At the r²SCAN level, CaYMnZrO6(001) surface [#9] shows a surface energy of 1.18 J/m^2.
According to r²SCAN, NbSi(010) surface [#63] has a surface energy of 1.74 J/m^2.
According to GGA-PBEsol, Hf2Co2H(001) surface [#64] has a surface energy of 2.03 J/m^2.
At the r²SCAN level, Li2Mn2GaTe5(11-1) surface [#9] (remark: perhaps lowered by a distortion) shows a surface energy of 0.32 J/m^2.
According to r²SCAN, the (11-22) surface of ZrNb3Mn6Fe2 [P3m1] has a surface energy of 2.23 J/m^2.
At the r²SCAN level, CuAl2-type diiron boride(103) surface shows a surface energy of 2.86 J/m^2.
According to r²SCAN, the (31-1) surface of La2TiVO6 [C2/m] has a surface energy of 1.27 J/m^2.
According to r²SCAN, NaCaAs(331) surface [#216] (remark: may be polar) has a surface energy of 0.60 J/m^2.
At the r²SCAN level, the (11-2) surface of Tm3B49C7 [P1] (remark: may be polar) shows a surface energy of 2.79 J/m^2.
According to r²SCAN, Ba2MgC6O6N6(0001) surface [#148] has a surface energy of 0.39 J/m^2.
At the r²SCAN level, Li2Co(11-20) surface [#166] shows a surface energy of 0.32 J/m^2.
At the GGA-PBEsol level, Zr2TiMo4CrN3(001) surface [#123] (nonmagnetic calculation) shows a surface energy of 1.70 J/m^2.
According to r2SCAN+rVV10, Ca3LaSb3(13-41) surface [#161] has a surface energy of 0.89 J/m^2.
According to r²SCAN, Cu9Co8Se16(110) surface [#121] has a surface energy of 0.51 J/m^2.
According to r²SCAN, Al5B3C6(33-1) surface [#8] has a surface energy of 1.53 J/m^2.
According to r2SCAN+rVV10, Cs3SbTe4(411) surface [#217] (remark: may be polar) has a surface energy of 0.28 J/m^2.
According to r²SCAN, Ag3Mn(NO3)F6(001) surface [#1] (different surface termination) has a surface energy of 0.20 J/m^2.
At the r2SCAN+rVV10 level, TlAgCd2Te3(11-21) surface [#194] shows a surface energy of 0.33 J/m^2.
At the r2SCAN+rVV10 level, LiCuTe(10-12) surface [#186] shows a surface energy of 0.60 J/m^2.
At the r²SCAN level, Ni3Cu(111) surface [#221] shows a surface energy of 1.98 J/m^2.
According to r²SCAN, the (110) surface of MgZn3Se4 [P-43m] has a surface energy of 0.45 J/m^2.
According to r2SCAN+rVV10, a (301)-oriented surface of CdTe (cadmium telluride) [#136] has a surface energy of 0.30 J/m^2.
At the r²SCAN level, Ti4Mo2Fe7(11-23) surface [#166] shows a surface energy of 2.69 J/m^2.
According to r²SCAN, Ta3O(02-21) surface [#167] has a surface energy of 2.22 J/m^2.